DFT results

| Formula | Space group | System | Theory | Result |
|---|---|---|---|---|
| RuY$_{6}$Sb$_{2}$ | P$\bar{6}$2m, hexagonal | - | PBEsol | N(E) within ~0.2 eV of E$_{F}$ 1.070 states/eV per atom; G$_{Hill}$ 37.18 GPa; polycrystalline Young's modulus (Hill) 94.36 GPa; elastic stiffness coefficient c$_{11}$ 114.4 GPa; elastic stiffness coefficient c$_{12}$ 50.72 GPa; elastic stiffness coefficient c$_{13}$ 46.54 GPa |
| Al$_{4}$Pt$_{4}$Ba | - | (101) film, ~8 Å thick, indexed on the ordered crystal's axes, outermost Al replaced by Ga | HISS+SOC | N(E) within ~0.2 eV of E$_{F}$ 0.343 states/eV per atom |